formula & space group & theory & remark & result \\
\hline
ReMn3Al5Si3 & P4mm & r2SCAN meta-GGA & the magnetic order is undecided & largest atomic moment 2.80 μB; magnetisation 0.17 T; size of the spin polarisation at Fermi level 30 %; lead of parallel spins over the best other order 0.0 meV per magnetic atom \\
Ti3O5 & Cc & r2SCAN+U & - & largest atomic moment 0.68 μB; magnetisation 0.00 T; lead of parallel spins over the best other order -5 meV per magnetic atom \\
Nb6PtGe & Pm-3 & r2SCAN meta-GGA & the magnetic order is undecided & largest atomic moment 0.14 μB; magnetisation 0.12 T; size of the spin polarisation at Fermi level 14 %; lead of parallel spins over the best other order 3 meV per magnetic atom \\
Cs4KBaNi6O12 & P-1 & r2SCAN+U & - & largest atomic moment 1.62 μB; magnetisation 0.00 T; lead of parallel spins over the best other order -18 meV per magnetic atom \\